According to r2SCAN+rVV10, antipolar orthorhombic (Pbca) Hf0.5Zr0.5O2 with Mg on 3.12% of the cation sites and compensating vacancies on 1.56% of the O sites (clamped to the polar phase's (111) plane at +2% biaxial strain, in its own lowest orientation, one quasi-random Zr16Hf15MgO63 cell) has an effective CN of Mg of 5.8, a mean interatomic distance from Mg to its bonded neighbors of 2.154 angstrom, an effective CN of Hf of 6.7, a mean interatomic distance from Hf to its bonded neighbors of 2.142 angstrom, an effective CN of Zr of 6.7 and a mean interatomic distance from Zr to its bonded neighbors of 2.162 angstrom.

At the HSE06-D3//r2SCAN+rVV10 level, SF6 adsorbed on Si(100)-(2×1), with one H on each dimer atom (coverage 0.85 per nm², reacted: split into SF4 (unbound) and 2 × F (on Si), 2 S-F bonds opened) (remark: not checked against measurements; other products may be lower) shows a reactive adsorption energy relative to the gas-phase molecule (negative = exothermic) of -3.54 eV.

According to transition-state theory on r2SCAN+rVV10, the reaction Si-O + NH3 → Si-NH2 + H-O of one molecule with one Si-O bond in bond-switch-generated a-SiO2 of normal density (a single 1.64 Å bond, picked for its low product energy, between the attacked Si (bound to 4 O) and the leaving O (bound to 2 Si, bond angle 143°)) (remark: not checked against measurements; the glass is a bond-switching model; rough, as the saddle's unstable mode wasn't resolved; no tunnelling or back reaction) has a log10 prefactor (s⁻¹, incl. ZPE term, 25 °C) of 10.1, a log10 of the rate constant in s⁻¹ from the pre-reaction complex at 400 °C of 1.7, a log10(r/s⁻¹) for the per-bond rate r at 400 °C and an equilibrium gas pressure of 1 bar of -1.0, a log10 prefactor (s⁻¹, incl. ZPE term, 400 °C) of 10.1, a log10 of the rate constant in s⁻¹ from the pre-reaction complex at 900 °C of 5.2 and a log10(r/s⁻¹) for the per-bond rate r at 900 °C and an equilibrium gas pressure of 1 bar of 1.6.

According to PBE0-D3(BJ)/SMD//B3LYP-D4, the aqueous Si(OH)3-C(SiH3)3 + HF2⁻ reaction (Si-C bond broken, SiC or SiCO cluster model) (3 additional explicit water molecules, 1 M etchant, associative mechanism) (remark: this method missed its lab check) has a reactant-complex free energy at 25 °C, referenced to the free reactants of 3.4 kJ mol⁻¹, a ΔG of TS1 for Si-F bond formation at 25 °C with respect to the separate reactants of 60.3 kJ mol⁻¹, a ΔG(INT1, adduct) at 25 °C relative to separated reactants of 37.3 kJ mol⁻¹, a Gibbs energy of the second transition state relative to the separated reactants (Si-C breaks, 25 °C) of 81.8 kJ/mol, a G_rel of intermediate 2 after bond scission and attachment of a new group to the center (25 °C, reference: separated reactants) of 50.5 kJ mol⁻¹ and a ΔG of the product complex vs. separated reactants (25 °C) of -72.9 kJ mol⁻¹.

At the r2SCAN level, 2D SnS (monolayer, SnS prototype) (under +4% biaxial strain, homogeneous polarization switching with fixed lattice constants) (remark: not checked against measurements) shows a switching barrier E_b of 235.14 meV per 4-atom cell.

According to LAK on r2SCAN geometries, a Ga atom (bonded to 4 O at 1.78 to 1.92 Å) in a-InGaZnO4 model prepared by cooling at 270 K/ps (non-defective cell, melt-quench realization 1) (remark: such values missed their lab check; a learned potential made the glass; the sign means little, as η is near 1) has a ⁷¹Ga NMR quadrupolar coupling parameter C_Q of -18.3 MHz.

According to rev-vdW-DF2//r2SCAN+rVV10, the reaction [C4H9N]H* + Ru(EtCp)2 → [C4H9N]Ru(EtCp)* + EtCpH (Ru(EtCp)2 = bis(ethylcyclopentadienyl)ruthenium) at a full inhibitor layer of butylamine (bound by BuNH2 → C4H10N* + ½ H2; 2.5 per nm²) on clean Ru(0001) (A = 1.57 nm² per cell) (remark: not checked against measurements) has a reaction energy to the adsorbed products, relative to the separated reactants of 1.22 eV.

At the RPBE//rev-vdW-DF2 level, TaI5* + SiCl3* -> TaI4* + SiCl3I* on Si-terminated TaSi2 (10-12) (remark: this method puts whole depositions too far uphill) shows a ΔE_r (each adsorbed species calculated separately) of -0.33 eV.

At the a mean-field microkinetic model on rev-vdW-DF2 (worse than guessing on published processes) level, thermal ALD of NiSi on Ni/Si-terminated NiSi(111) from Ni(CH2CHCH2)Cp, then SiH4, then H2 (doses: 10 Pa for 2 s then 100 Pa for 10 s then 100 Pa for 10 s, with 5 s purges) (remark: this model missed its lab check; the model has no sink for the precursor's carbon, so any that stays limits growth; no growth of NiSi, with solid SiC favoured; that may be false, as this functional puts deposition too far uphill) shows a net Ni growth per cycle at 400 °C of 0.083 atoms/nm² and a net Si growth per cycle at 400 °C of 0.17 atoms/nm².

According to transition-state theory on optB88-vdW//r2SCAN+rVV10 (no better than guessing on published processes), the initial uptake of tricarbonyl(trimethylenemethane)ruthenium after the inhibitor acetic acid (100 Pa; a full layer wherever it stays) on bare Ru(0001) vs. a-TiO2 (4.1 OH/nm²) (precursor pressure of 10 Pa) (remark: r2SCAN+rVV10 missed its lab check on sticking probabilities; first steps on ideal surfaces, not a film's selectivity; one patch of a glass that a learned potential made; this approach missed its lab check on selectivity; uptake on Ru(0001) is rough; uptake on TiO2 may be too high) has a lg of the substrate-to-substrate uptake rate ratio, Ru(0001) divided by TiO2, T = 150 °C of -10.1, a lg of the substrate-to-substrate uptake rate ratio, Ru(0001) divided by TiO2, T = 250 °C of -8.3 and a lg of the substrate-to-substrate uptake rate ratio, Ru(0001) divided by TiO2, T = 350 °C of -7.0.

At the r2SCAN ΔSCF level, the point defect Sb_Ga in β-gallium sesquioxide (space group C2/m) (charge +2, on the Ga site with 6 O at 1.94 to 2.07 Å, atom: O with 2 Ga at 1.89 to 2.03 Å and 1 Sb at 1.97 Å, 2.0 Å from the defect) (remark: such values missed their lab check) shows an oxygen 1s core-electron binding energy minus its value at the same site in the defect-free lattice of 1.57 eV, an O 1s binding energy minus its site-averaged value in the defect-free lattice of 1.35 eV, an initial-state component of the oxygen 1s XPS chemical shift, referenced to the same crystallographic site in the defect-free host of 1.67 eV and a final-state term of the O 1s CLS (referenced to the equivalent site in the defect-free bulk) of -0.10 eV.

According to LC-ωPBE-D3(BJ)/SMD//B3LYP-D4, CH3C(O)OOH + SiF2(OH)(SiH3) → CH3COOH + SiF2(OH)(OSiH3) (in water) (un-ionized molecules at 1 M in pure water, without explicit solvation) (remark: checked against only a few measurements) has a free energy of reaction ΔG_r (T = 25 °C) of -531.3 kJ mol⁻¹.

According to HSE06 (partly with r2SCAN force constants) + T-matrix and Boltzmann transport, La on Al's site in zinc-blende AlAs (space group F-43m) (neutral, 1e20 defects/cm³) (remark: the same calculation in r2SCAN missed its lab check; from a small supercell, whose images affect the defect strongly) has a ⟨τ_ph-def⁻¹⟩ at 0.5 THz (mass difference only) of 0.038 ns⁻¹, a ⟨τ_ph-def⁻¹⟩ at 1 THz (mass difference only) of 0.86 ns⁻¹, a ⟨τ_ph-def⁻¹⟩ at 1.5 THz (mass difference only) of 9.4 ns⁻¹, a ⟨τ_ph-def⁻¹⟩ at 2 THz (mass difference only) of 100 ns⁻¹, a ⟨τ_ph-def⁻¹⟩ at 3 THz (mass difference only) of 44 ns⁻¹ and a ⟨τ_ph-def⁻¹⟩ at 4 THz (mass difference only) of 34 ns⁻¹.

According to ωB97M-V//r2SCAN+rVV10, Mo(CO)6 adsorbed on a full inhibitor layer of CF3COOH (bound by CF3COOH + NH2* → C2O2F3* + NH3; 3.4 per nm²) on a-Si3N4 with 4.3 NH2/nm² and 4.3 NH/nm² (A = 1.16 nm² per cell) (remark: not checked against measurements; one patch of a glass that a learned potential made; the slab has a lower form) has an adsorption energy of the intact molecule, negative when bound of -0.70 eV.

According to r2SCAN+rVV10, wurtzite GaN doped with 41.7% Gd on the cation sites (stress-free, Ga28Gd20N48 SQS supercell, one configuration) (remark: not checked against measurements) has a kt2 (electromechanical coupling) of 9.5 %.

According to r2SCAN+rVV10, atomic Cl on the hydroxylated (001) face of monoclinic HfO2, 7.6 bridging OH per nm² (coverage of 0.95 nm⁻²) has an adsorbate net charge from Bader analysis of -0.46 e, an adsorbate-induced shift of the vacuum level of 0.18 eV and an absolute value of the Hirshfeld magnetic moment on the adsorbate of 0.37 μ_B.

According to r2SCAN, an O atom (bonded to 3 In and 1 Ga; to 2 In and 1 Ga without the defect; 2.71 Å from the defect) at interstitial H (charge -1; as H on metal; nearest metals In at 1.9 Å, In at 2.0 Å, Ga at 2.8 Å, Ga at 3.0 Å and In at 3.3 Å) in amorphous InGaZnO_x (In/Ga/Zn molar ratio 2/2/1) (remark: not checked against measurements; a learned potential made the glass; usually not the lowest form at this charge; without the cell's charged background, about 0.2 eV higher per unit of positive charge; with the core hole its sign may differ) has an O 1s BE shift (initial state only) vs. mean O BE of the defect-free film of 0.03 eV and an initial-state oxygen 1s core-electron binding energy minus that of the same atom without the defect of -0.03 eV.

At the r2SCAN level, polar orthorhombic (Pca21) HfO2 with Zr on 75% of the cation sites (no applied stress, one quasirandom Zr24Hf8O64 supercell, single-domain homogeneous reversal, Pbcm-mediated, O crossing from one side of the cation planes to the other) (remark: not checked against measurements) shows a polarization reversal barrier of 151.7 meV per formula unit, an end-point energy difference of the switching path (final minus initial) at fixed dopant arrangement of 0.0 meV per formula unit and a spontaneous polarization P_s (half the switched charge along c) of 68.1 μC cm⁻².

At the r2SCAN+rVV10 level, a free-standing (100) film of 8 cation layers cut from polar orthorhombic (Pca21) ZrO2 (polar axis c, in-plane lattice relaxed, with areas as cut, bare) (remark: not checked against measurements; the film left that phase as it relaxed, and what it became depends on the search) shows a slab energy in excess of the bulk crystal divided by the total area of both surfaces of 1.439 J m-2, an E_rel (reference: bulk monoclinic P21/c) of 323.8 meV per cation and an absolute value of the vacuum-level discontinuity across the film of 0.00 eV.

At the HSE06 level, substitutional Hf on the Ti site in freestanding TiS3 monolayer (remark: such sites, shapes and spins missed their lab check) shows a net spin polarization N_↑ − N_↓ in the 0 charge state of 0.0 μ_B, a minimum Hf–S distance for defect charge 0 of 2.54 angstrom and an atomic charge of Hf by Bader partitioning, total charge 0 of 2.20 e.

According to r2SCAN, 3C-SiC:Te (F-43m, [Te] = 3.0×10²¹ cm⁻³, 6.25% of Si sites) (periodic neutral impurities, r2SCAN lattice of the undoped host, spin-orbit coupling neglected) (remark: the same calculation in HSE06 missed its lab check) has a m*_opt (electrons) of 0.490 m_0 and an unscreened Drude plasma energy of 4.13 eV.

According to r2SCAN+rVV10, a single Ru adatom on a single pseudomorphic layer of Mo on Ta(110) (remark: this method missed its lab check on metal adatoms; the added element's arrangement is assumed) has an adatom adsorption energy E_ads (gas-phase atom as zero, negative if bound) of -6.106 eV.

According to r2SCAN, a Zn atom (bonded to 4 O and 1 H; to 4 O without the defect; 1.88 Å from the defect) at an O vacancy holding one H (charge +1; as H on metal; the missing O was bonded to 2 Ga and 1 Zn; nearest metals Ga at 1.8 Å, Zn at 2.0 Å, Ga at 2.5 Å, Zn at 3.1 Å and Ga at 3.3 Å) in amorphous Ga-Zn mixed oxide with a molar Ga-to-Zn ratio of 2:1 (remark: not checked against measurements; a learned potential made the glass; without the cell's charged background, about 0.2 eV higher per unit of positive charge; with the core hole its sign may differ) has a Zn 1s BE shift (initial state only) vs. mean Zn BE of the defect-free film of 0.17 eV and an initial-state zinc 1s core-electron binding energy minus that of the same atom without the defect of 0.57 eV.

According to CCSD(T)//PBE0-D3(BJ), the gas-phase reaction Ti(OMe)3(OiPr) → Ti(OMe)3 + OiPr (remark: not checked against measurements) has a BDE_298 of 410.1 kJ mol⁻¹.